Within r2SCAN+rVV10, the reaction [C6H5O]* + MoO2Cl2 → Cl* + [C6H5O]MoO2Cl at a full inhibitor layer of phenol (bound by phenol + OH* → C6H5O* + H2O; 4.1 per nm²), less one molecule per cell, on OH-terminated amorphous SiO2 (4.1 OH nm⁻²) (1.45 nm² periodic slab model) (remark: one patch of a glass that a learned potential made; the slab has a lower form) is found to have a reacting Mo-O distance at the transition state of 2.19 Å, a reacting Cl-Si distance at the transition state of 2.58 Å, a reacting Mo-Cl distance at the transition state of 2.53 Å and a reacting O-Si distance at the transition state of 1.76 Å.

Within r2SCAN+rVV10, the reaction [C8H18O3P]* + Mo(CO)6 → [C8H18O3P]Mo(CO)5* + CO at a full inhibitor layer of octylphosphonic acid (bound by OctPO3H2 → OctPO3H2*; 4.5 per nm²), less one molecule per cell, on OH-terminated amorphous Al2O3 (7.2 OH nm⁻²) (1.11 nm² periodic slab model) (remark: one patch of a glass that a learned potential made; the reference layer relaxed to a lower form; the slab has a lower form) is found to have a reacting Mo-O distance at the transition state of 2.85 Å and a reacting Mo-C distance at the transition state of 2.80 Å.

The reaction MoO2Cl2 → MoOCl2* + O* at a full inhibitor layer of butanethiol (bound by BuSH → C4H9S* + ½ H2; 7.0 per nm²), less one molecule per cell, on bare Rh(111) (0.99 nm² cell) was studied in r2SCAN+rVV10 (remark: an unconfirmed saddle; r2SCAN+rVV10's magnetism here may be an artefact; the reference layer relaxed to a lower form), where its reacting Mo-O distance at the transition state equals 2.38 Å, its reacting Mo-Rh distance at the transition state equals 2.95 Å and its reacting O-Rh distance at the transition state equals 2.01 Å.